triclinic CuAgAl2C2O2Cl8 in P1 / MACE-MPA-0+D3(BJ) (machine-learned potential) (remark: doubtful) / ΔE_mix vs. P-1 CuAlCOCl4 and P-1 AgAlCOCl4: 4.214 meV/atom